HSE06 on r²SCAN geometries run on a-In-Zn-O (cation ratio In:Zn = 1:5), Zn atom (bonded to 4 O; 2.76 Å from the defect) at interstitial H (charge -1; as a hydroxyl; nearest metals Zn at 2.4 Å, Zn at 2.5 Å, Zn at 2.7 Å, Zn at 2.8 Å and In at 2.8 Å) (remark: such values missed their lab check; a learned potential made the glass; it may ionize in a larger cell; metals trap two of the electrons, and in HSE06 such forms are almost never as stable as charge +1; includes a lasting rearrangement of the glass) finished: electric quadrupole interaction constant C_Q(⁶⁷Zn) = -26.8 MHz